First-principles data

Q: What does r²SCAN give for Na2MnTi2Se6 (C2/m)?
A: The zz component of the Na electric-field-gradient tensor in its principal axis system is -0.33 ×10²¹ V/m², the quadrupole asymmetry parameter for sodium is 0.12, the absolute value of the nuclear quadrupole coupling constant of sodium is 0.830 MHz, the max. NQR freq. (Na) is 0.416 MHz, the zz component of the Mn electric-field-gradient tensor in its principal axis system is -0.74 ×10²¹ V/m² and the quadrupole asymmetry parameter for manganese is 0.87.